Calculated properties

SnP3 (space group Pmm2) was studied in PBEsol+D3(BJ), where its density of states within about 0.2 eV of the Fermi level equals 0.371 states/eV per atom.
Within hybrid DFT (HSE06), Er2BiN2 (space group I4/mmm) is found to have a density of states within about 0.2 eV of the Fermi level of 0.382 states/eV per atom, a spin polarisation near the Fermi level of -1.69 % and a largest spin moment on one atom of 2.976 μB.
Within HSE03+SOC, V2Te (space group P4/nmm) is found to have a density of states within about 0.2 eV of the Fermi level of 0.689 states/eV per atom.
Within DFT (r2SCAN), MgTi2Cu3 (space group P4/mmm) is found to have a density of 5.865 g/cm³, a mean distance to the nearest neighbour of 2.645 Å, a lattice constant a of 3.058 Å, a lattice constant c of 9.407 Å and a mean distance from the Cu site to its 12 nearest neighbours of 2.795 Å.
Within TM, Ru2CuAl (space group Pmmm) is found to have a formation energy of -0.06 eV per atom.
Within HISS, ordered AlP0.5As0.25Sb0.25 (space group Pmm2) is found to have a calculated band gap of 1.38 eV.
VWO5 (space group P4/n) was studied in r²SCAN+D3(BJ) (remark: doubtful: two programs disagree under rVV10), where its lattice constant c equals 4.252 Å.
Within DFT-PBEsol, ZrTiCu (space group Imma) is found to have a lowest optical phonon at the zone centre (negative if imaginary) of -79.74 cm⁻¹.
Within DFT (r2SCAN), Sn5GeS2Se2Te2 (space group Cm) is found to have a hole mass (harmonic mean over directions) of 0.114 m_e and a highest zone-centre vibration of the computed cell of 216.3 cm⁻¹.
Within DFT-PBEsol, WSiC2 (space group R3m) is found to have a calculated band gap of 0.00 eV.
Within DFT (r2SCAN), Pd5InP (space group P4/mmm) (on the lattice of Ni5InP) is found to have a resistivity at 300 K of 6.3 μΩ cm.
Within MACE-MPA-0 (machine-learned potential), MnP-type NiGe (-3% equibiaxial strain in (001)) (remark: without LO-TO splitting) is found to have a highest zone-center phonon frequency of 275 cm⁻¹.